DFT results

InGa3Al2Sb6 (P3m1) by DFT-PBE => computed ε(lowest unoccupied) − ε(highest occupied) 0.000 eV
CsRbLu2Se4 (C2/m), (010)-oriented surface, thickness t = 8.4 Å by DFT-PBE => conduction band minimum below the vacuum level 2.20 eV